MoW2Si6 (C2/m, no. 12), (001) surface, 4.5 Å film
functional: MACE-MPA-0 (machine-learned potential)
surface energy: 2.34 J/m2

Pt2GeSi (P21/m), (010) surface, 3.7 Å film
functional: PET-OMAD-S (machine-learned potential)
surface energy: 1.16 J/m2

monoclinic ZrO2 (P21/c, no. 14), (010) surface, 5.2 Å film
functional: PBEsol
surface energy: 2.41 J/m2
measured: ZrO2 (monoclinic, P21/c): mean surface energy = 2.9 J/m² (surface enthalpy, hydrated surface, averaged over facets, calorimetry on nanoparticles)

Co2CeSi2 (I4/mmm, no. 139), (100) surface, 3.9 Å film
functional: PET-OMat-S (machine-learned potential)
surface energy: 1.62 J/m2